Simulation summary

TiTaMnCo (space group F4̄3m, cubic) by r²SCAN => imaginary part of the interband dielectric function at 0.5 eV 18, imaginary part of the interband dielectric function at 0.75 eV 20, imaginary part of the interband dielectric function at 1 eV 27, imaginary part of the interband dielectric function at 1.25 eV 26, imaginary part of the interband dielectric function at 1.5 eV 24, imaginary part of the interband dielectric function at 2 eV 28